Relaxed structures from a DFT study of Ni on In's site at the In core of the 30° Shockley partial in InP (F-43m)

They can include metastable forms and reference structures, such as a clean host or a free molecule. Learned potentials proposed many of the starting structures, and made any amorphous part.

The defect in the perfect supercell (In287NiP288, charge -2, net moment 1 μB), relaxed in r2SCAN:
576
Lattice="21.7031 -20.4618 0 21.7031 20.4618 0 0 0 16.707" pbc="T T T"
P 21.702 -17.907 -0.001
In 24.112 -17.051 -0.001
P 16.88 -14.497 -0.001
P 24.117 -14.493 -0.001
In 19.291 -13.643 -0.001
P 12.056 -11.085 0
P 19.293 -11.084 0
In 14.468 -10.232 0
In 21.707 -10.23 -0.001
P 14.469 -7.673 0
P 21.708 -7.672 -0.001
In 9.642 -6.821 0
In 16.882 -6.82 -0.001
P 9.645 -4.262 0
P 16.882 -4.261 -0.001
In 4.815 -3.411 0
In 12.056 -3.407 0
In 19.295 -3.408 -0.001
P 4.822 -0.853 0
P 12.057 -0.851 0
P 19.292 -0.85 0
In 7.232 0.004 0
In 14.469 0.008 0
In 21.706 0.002 -0.001
P 7.236 2.56 -0.001
P 14.468 2.562 0
P 21.702 2.559 0.001
P 28.939 2.551 -0.002
P 36.17 2.551 -0.002
In 9.647 3.422 -0.001
In 16.878 3.425 0.001
In 24.115 3.41 -0.001
P 16.873 5.977 0.001
P 24.111 5.969 0.002
P 31.348 5.963 0
In 19.282 6.833 0.003
In 26.523 6.819 0.001
In 33.759 6.816 0
P 19.28 9.385 0.004
P 26.522 9.378 0.002
In 21.687 10.235 0.004
In 28.933 10.229 0.001
In 14.46 10.343 -0.002
P 21.692 12.792 0.001
P 28.934 12.788 0.001
In 24.099 13.639 0.002
P 24.11 16.198 0
In 21.692 20.456 -0.001
In 35.021 -6.86 1.973
In 20.494 -17.055 2.087
P 20.498 -14.495 2.088
P 27.735 -14.491 2.087
In 15.673 -13.646 2.087
In 22.911 -13.64 2.087
P 15.674 -11.085 2.088
P 22.913 -11.082 2.087
P 30.151 -11.077 2.081
In 18.087 -10.232 2.088
In 25.329 -10.228 2.084
P 10.849 -7.673 2.089
P 18.088 -7.672 2.088
P 25.342 -7.67 2.08
P 32.576 -7.666 2.057
In 13.261 -6.82 2.088
In 20.503 -6.82 2.087
In 27.771 -6.827 2.062
P 6.026 -4.263 2.089
P 13.263 -4.262 2.088
P 20.501 -4.261 2.087
P 27.749 -4.267 2.078
P 34.966 -4.286 2.057
In 8.436 -3.409 2.088
In 15.675 -3.407 2.088
In 22.917 -3.411 2.085
In 30.178 -3.435 2.056
In 37.368 -3.432 2.068
P 1.203 -0.854 2.087
P 8.44 -0.852 2.088
P 15.675 -0.85 2.088
P 22.911 -0.852 2.087
P 30.152 -0.868 2.079
P 37.374 -0.863 2.082
In 3.612 0 2.088
In 10.851 0.006 2.088
In 18.087 0.007 2.088
In 25.328 -0.004 2.084
In 32.573 -0.034 2.063
In 39.78 -0.011 2.083
P 32.558 2.536 2.081
P 3.618 2.558 2.088
P 10.852 2.561 2.087
P 18.083 2.563 2.09
P 25.32 2.556 2.088
P 39.788 2.553 2.087
In 6.029 3.415 2.087
In 13.263 3.424 2.088
In 20.495 3.416 2.09
In 27.735 3.405 2.086
In 34.965 3.4 2.085
P 13.262 5.976 2.085
P 20.492 5.972 2.091
P 27.73 5.965 2.089
P 34.965 5.963 2.088
In 8.447 6.833 2.083
In 15.67 6.847 2.088
In 22.902 6.824 2.091
In 30.142 6.816 2.088
P 15.664 9.394 2.08
P 22.902 9.381 2.092
P 30.14 9.376 2.09
In 10.869 10.246 2.068
In 18.07 10.242 2.096
In 25.312 10.231 2.091
In 32.552 10.229 2.089
P 18.066 12.793 2.079
P 25.314 12.789 2.091
In 20.47 13.637 2.089
In 27.724 13.64 2.09
P 20.489 16.197 2.085
In 22.895 17.047 2.088
In 31.381 -6.83 4.145
In 33.779 -3.438 4.145
P 21.702 -17.906 4.176
In 24.113 -17.051 4.176
P 16.88 -14.497 4.176
P 24.117 -14.493 4.176
In 19.291 -13.643 4.176
In 26.53 -13.637 4.174
P 12.056 -11.086 4.177
P 19.293 -11.083 4.176
P 26.532 -11.081 4.174
In 14.467 -10.233 4.176
In 21.707 -10.23 4.175
In 28.951 -10.227 4.168
P 14.469 -7.673 4.176
P 21.712 -7.671 4.173
P 28.954 -7.671 4.167
In 9.641 -6.821 4.178
In 16.882 -6.82 4.176
In 24.132 -6.822 4.168
P 9.645 -4.262 4.177
P 16.882 -4.261 4.176
P 24.124 -4.263 4.172
P 31.358 -4.269 4.165
P 38.576 -4.268 4.172
In 4.816 -3.411 4.177
In 12.056 -3.407 4.176
In 19.295 -3.407 4.176
In 26.544 -3.418 4.165
P 4.822 -0.852 4.177
P 12.057 -0.851 4.176
P 26.532 -0.857 4.172
P 33.764 -0.869 4.167
P 40.991 -0.857 4.175
P 19.292 -0.849 4.178
In 7.232 0.003 4.176
In 14.469 0.007 4.177
In 21.706 0.002 4.176
In 28.951 -0.013 4.166
In 36.172 -0.015 4.169
P 28.94 2.55 4.173
P 7.235 2.56 4.176
P 14.468 2.562 4.177
P 21.701 2.56 4.179
P 36.171 2.551 4.175
In 9.647 3.419 4.176
In 16.879 3.422 4.179
In 24.115 3.411 4.177
In 31.355 3.395 4.169
In 38.58 3.403 4.175
P 9.648 5.973 4.175
P 16.874 5.976 4.18
P 24.11 5.969 4.18
P 31.349 5.959 4.174
In 12.062 6.836 4.174
In 19.285 6.828 4.182
In 26.522 6.819 4.178
In 33.759 6.815 4.176
P 12.06 9.386 4.172
P 19.286 9.382 4.184
P 26.521 9.378 4.18
In 14.476 10.245 4.175
In 21.693 10.235 4.182
In 28.932 10.229 4.178
P 14.457 12.797 4.154
P 21.693 12.792 4.18
P 28.932 12.788 4.179
In 16.869 13.63 4.175
In 24.101 13.639 4.18
P 24.11 16.198 4.177
In 19.279 17.042 4.174
In 21.696 20.457 4.176
In 20.494 -17.055 6.265
P 20.498 -14.495 6.264
P 27.734 -14.491 6.264
In 15.673 -13.645 6.264
In 22.91 -13.641 6.264
P 15.674 -11.085 6.264
P 22.912 -11.082 6.263
P 30.148 -11.079 6.263
In 18.087 -10.231 6.264
In 25.328 -10.229 6.263
P 10.85 -7.673 6.265
P 18.09 -7.672 6.263
P 25.33 -7.672 6.26
P 32.559 -7.67 6.258
In 13.262 -6.82 6.265
In 20.505 -6.82 6.262
In 27.751 -6.825 6.257
In 34.979 -6.83 6.271
P 6.026 -4.263 6.266
P 13.263 -4.262 6.265
P 20.502 -4.261 6.263
P 27.74 -4.265 6.259
P 34.964 -4.268 6.258
In 8.436 -3.409 6.265
In 15.676 -3.406 6.265
In 22.919 -3.412 6.261
In 30.161 -3.423 6.257
In 37.375 -3.424 6.264
P 1.203 -0.854 6.265
P 8.44 -0.851 6.265
P 22.913 -0.853 6.263
P 30.148 -0.86 6.259
P 37.374 -0.859 6.263
P 15.675 -0.849 6.265
In 3.612 -0.001 6.265
In 10.851 0.006 6.265
In 18.087 0.009 6.267
In 25.329 -0.005 6.261
In 32.565 -0.017 6.257
In 39.783 -0.009 6.264
P 32.556 2.548 6.261
P 3.617 2.558 6.265
P 10.852 2.561 6.265
P 18.082 2.566 6.271
P 25.322 2.555 6.264
P 39.787 2.554 6.265
In 6.029 3.415 6.265
In 13.264 3.422 6.266
In 20.495 3.417 6.268
In 27.736 3.403 6.262
In 34.966 3.401 6.263
P 13.261 5.975 6.267
P 20.491 5.973 6.272
P 27.731 5.964 6.265
P 34.965 5.964 6.264
In 8.446 6.829 6.264
In 15.673 6.836 6.272
In 22.902 6.824 6.269
In 30.143 6.814 6.263
P 15.666 9.389 6.278
P 22.901 9.381 6.273
P 30.141 9.375 6.265
In 10.864 10.238 6.264
In 18.077 10.237 6.274
In 25.311 10.231 6.269
In 32.552 10.229 6.265
P 18.073 12.793 6.277
P 25.311 12.789 6.272
In 20.482 13.638 6.272
In 27.722 13.64 6.268
P 20.491 16.198 6.267
In 22.898 17.048 6.266
P 28.948 -7.671 8.35
P 31.354 -4.267 8.349
P 33.761 -0.863 8.35
P 21.702 -17.906 8.353
In 24.113 -17.052 8.353
P 16.88 -14.496 8.353
P 24.116 -14.493 8.353
In 19.291 -13.643 8.353
In 26.53 -13.637 8.354
P 12.056 -11.085 8.353
P 19.293 -11.084 8.352
P 26.531 -11.081 8.352
In 14.468 -10.232 8.353
In 21.706 -10.231 8.352
In 28.949 -10.226 8.356
P 14.47 -7.673 8.353
P 21.708 -7.672 8.351
In 9.642 -6.82 8.354
In 16.883 -6.819 8.352
In 24.126 -6.822 8.351
In 31.373 -6.828 8.364
P 9.645 -4.262 8.354
P 16.882 -4.261 8.352
P 24.121 -4.263 8.35
P 38.574 -4.266 8.36
In 4.815 -3.412 8.355
In 12.056 -3.407 8.353
In 19.296 -3.408 8.352
In 26.541 -3.417 8.352
In 33.775 -3.431 8.364
P 4.821 -0.853 8.354
P 19.293 -0.85 8.353
P 26.531 -0.856 8.35
P 40.99 -0.856 8.355
P 12.058 -0.85 8.353
In 7.232 0.003 8.354
In 14.47 0.008 8.354
In 21.708 0.001 8.352
In 28.949 -0.011 8.352
In 36.171 -0.013 8.356
P 7.235 2.56 8.354
P 14.468 2.564 8.355
P 21.703 2.559 8.355
P 28.939 2.552 8.351
P 36.17 2.552 8.352
In 9.647 3.419 8.354
In 16.877 3.43 8.36
In 24.116 3.409 8.353
In 31.353 3.4 8.351
In 38.58 3.404 8.354
P 9.647 5.973 8.354
P 16.869 5.986 8.37
P 24.112 5.968 8.356
P 31.348 5.963 8.352
In 12.06 6.837 8.357
In 19.282 6.832 8.361
In 26.524 6.818 8.354
In 33.759 6.817 8.352
P 12.057 9.388 8.36
P 19.278 9.387 8.369
P 26.523 9.377 8.356
In 21.688 10.236 8.362
In 28.934 10.228 8.354
In 14.47 10.252 8.375
P 14.447 12.804 8.397
P 21.681 12.793 8.371
P 28.934 12.787 8.355
In 16.861 13.632 8.375
In 24.093 13.639 8.361
P 24.109 16.198 8.356
In 19.277 17.043 8.358
In 21.695 20.457 8.354
In 20.493 -17.055 10.442
P 20.498 -14.495 10.441
P 27.734 -14.492 10.442
In 15.673 -13.645 10.442
In 22.91 -13.641 10.441
P 15.674 -11.084 10.441
P 22.911 -11.083 10.44
P 30.148 -11.077 10.444
In 10.85 -10.232 10.442
In 18.087 -10.231 10.441
In 25.326 -10.229 10.441
P 10.851 -7.673 10.442
P 18.088 -7.672 10.441
P 25.33 -7.671 10.439
In 13.263 -6.82 10.441
In 20.503 -6.82 10.44
In 27.755 -6.826 10.449
P 6.026 -4.263 10.443
P 13.264 -4.262 10.441
P 20.501 -4.262 10.44
P 27.743 -4.266 10.438
In 8.437 -3.409 10.442
In 15.676 -3.407 10.441
In 22.918 -3.412 10.44
P 1.202 -0.856 10.443
P 8.44 -0.851 10.442
P 22.912 -0.853 10.441
P 30.149 -0.862 10.439
P 37.373 -0.86 10.445
P 15.675 -0.85 10.442
In 3.611 -0.001 10.442
In 10.851 0.007 10.442
In 18.087 0.007 10.442
In 25.329 -0.005 10.44
In 32.567 -0.019 10.449
In 39.779 -0.01 10.446
P 32.556 2.548 10.439
P 3.617 2.557 10.442
P 10.853 2.562 10.442
P 18.084 2.563 10.444
P 25.322 2.555 10.441
P 39.787 2.554 10.442
In 6.029 3.415 10.442
In 13.264 3.426 10.444
In 20.496 3.416 10.444
In 27.736 3.404 10.441
In 34.965 3.403 10.442
P 13.261 5.978 10.447
P 20.493 5.972 10.447
P 27.731 5.965 10.442
P 34.965 5.966 10.441
In 8.445 6.833 10.445
In 22.903 6.823 10.444
In 30.143 6.816 10.441
P 22.902 9.38 10.447
P 30.142 9.376 10.442
In 25.312 10.23 10.444
P 25.314 12.788 10.445
In 27.724 13.64 10.443
P 20.487 16.197 10.448
In 22.894 17.046 10.444
In 32.567 -10.211 10.461
P 32.56 -7.662 10.455
P 34.957 -4.272 10.454
In 30.17 -3.429 10.456
In 37.362 -3.429 10.461
In 15.662 6.867 10.461
P 15.643 9.421 10.49
In 18.058 10.25 10.456
P 18.035 12.803 10.49
In 20.449 13.637 10.462
In 34.996 -6.842 10.571
P 21.702 -17.907 12.53
In 24.112 -17.052 12.53
P 16.88 -14.495 12.53
P 24.115 -14.494 12.53
In 19.291 -13.643 12.53
In 26.529 -13.638 12.531
P 12.056 -11.084 12.53
P 19.293 -11.083 12.53
P 26.528 -11.083 12.528
In 14.468 -10.232 12.53
In 21.707 -10.23 12.529
In 28.945 -10.222 12.538
P 14.469 -7.673 12.53
P 21.708 -7.672 12.528
P 28.963 -7.67 12.529
In 9.642 -6.821 12.53
In 16.882 -6.82 12.53
In 24.126 -6.823 12.528
P 9.645 -4.262 12.53
P 16.882 -4.261 12.53
P 24.121 -4.263 12.528
P 31.374 -4.28 12.528
P 38.566 -4.269 12.547
In 4.815 -3.412 12.531
In 12.056 -3.407 12.53
In 19.296 -3.408 12.529
In 26.542 -3.419 12.529
P 4.821 -0.853 12.53
P 12.057 -0.85 12.53
P 19.293 -0.85 12.53
P 26.532 -0.857 12.528
P 33.765 -0.876 12.529
P 40.99 -0.859 12.532
In 7.232 0.004 12.53
In 14.469 0.008 12.53
In 21.707 0.001 12.529
In 28.951 -0.012 12.529
In 36.166 -0.01 12.538
P 7.236 2.56 12.53
P 14.468 2.563 12.531
P 21.703 2.559 12.531
P 28.94 2.552 12.529
P 36.171 2.555 12.528
In 9.647 3.423 12.531
In 16.877 3.426 12.532
In 24.116 3.41 12.53
In 31.354 3.401 12.529
In 38.58 3.405 12.531
P 9.65 5.974 12.531
P 16.873 5.979 12.537
P 24.112 5.968 12.532
P 31.349 5.964 12.53
In 19.282 6.835 12.535
In 26.524 6.819 12.531
In 33.76 6.817 12.53
In 12.06 6.855 12.536
P 12.057 9.396 12.547
P 19.279 9.387 12.539
P 26.523 9.378 12.532
In 21.686 10.235 12.535
In 28.933 10.229 12.531
P 21.689 12.791 12.537
P 28.934 12.788 12.531
In 24.097 13.639 12.532
P 24.109 16.198 12.532
In 19.26 17.037 12.536
In 21.692 20.456 12.531
In 31.417 -6.854 12.612
In 33.814 -3.461 12.611
In 14.437 10.373 12.58
In 16.735 13.623 12.58
P 14.299 12.908 12.805
In 20.492 -17.055 14.618
P 20.498 -14.495 14.618
P 27.737 -14.491 14.618
In 15.674 -13.644 14.618
In 22.91 -13.641 14.618
P 15.674 -11.084 14.618
P 22.911 -11.083 14.618
P 30.161 -11.073 14.615
In 10.849 -10.233 14.619
In 18.087 -10.231 14.618
In 25.327 -10.229 14.617
In 32.565 -10.122 14.62
P 10.85 -7.673 14.619
P 18.088 -7.672 14.618
P 25.329 -7.672 14.617
P 32.82 -7.604 14.584
In 13.262 -6.82 14.618
In 20.503 -6.82 14.617
In 27.755 -6.831 14.612
P 34.988 -4.534 14.583
P 6.026 -4.263 14.619
P 13.263 -4.262 14.618
P 20.501 -4.261 14.617
P 27.746 -4.268 14.614
In 37.278 -3.456 14.62
In 8.436 -3.409 14.619
In 15.676 -3.407 14.618
In 22.917 -3.412 14.616
In 30.176 -3.433 14.61
P 1.203 -0.855 14.619
P 8.44 -0.852 14.618
P 22.912 -0.853 14.617
P 30.153 -0.864 14.614
P 37.373 -0.872 14.615
P 15.675 -0.85 14.618
In 3.611 -0.001 14.619
In 10.851 0.007 14.618
In 18.087 0.007 14.618
In 25.328 -0.004 14.616
In 32.572 -0.017 14.613
In 39.771 -0.015 14.618
P 32.556 2.55 14.617
P 3.617 2.557 14.618
P 10.852 2.561 14.618
P 18.083 2.563 14.619
P 25.321 2.556 14.618
P 39.788 2.552 14.618
In 6.028 3.416 14.618
In 13.263 3.426 14.619
In 20.495 3.417 14.62
In 27.736 3.405 14.617
In 34.966 3.403 14.617
P 13.262 5.975 14.62
P 20.492 5.972 14.622
P 27.731 5.965 14.619
P 34.965 5.966 14.618
In 8.447 6.842 14.618
In 22.902 6.824 14.621
In 30.143 6.816 14.619
In 15.666 6.857 14.622
P 15.653 9.399 14.629
P 22.902 9.381 14.622
P 30.141 9.376 14.62
In 25.311 10.231 14.62
In 18.056 10.251 14.626
P 18.059 12.801 14.629
P 25.314 12.789 14.62
In 20.459 13.637 14.623
In 27.723 13.64 14.62
P 20.489 16.197 14.62
In 22.893 17.046 14.62
Ni 34.933 -6.795 14.686
P 14.361 12.862 16.477
In 31.448 -6.86 16.596
In 33.83 -3.49 16.596
In 26.531 -13.636 16.704
P 26.532 -11.08 16.705
In 28.951 -10.222 16.693
P 28.987 -7.668 16.686
In 24.127 -6.822 16.704
P 24.122 -4.263 16.704
P 31.382 -4.287 16.687
P 38.568 -4.277 16.691
In 26.543 -3.418 16.698
P 26.532 -0.856 16.704
P 33.772 -0.901 16.687
P 40.99 -0.86 16.705
In 28.951 -0.012 16.699
In 36.167 -0.016 16.693
In 31.354 3.4 16.705
In 38.58 3.402 16.704
P 9.651 5.974 16.704
In 12.061 6.855 16.704
P 12.065 9.396 16.691
In 16.77 13.612 16.705
In 19.259 17.036 16.704
